Calculated properties

Crystal & Symmetry & Theory & Enthalpy of formation [eV atom⁻¹] \\
\hline
CrWO$_{4}$ & I4$_{1}$md, No. 109 & r2SCAN & -2.27 \\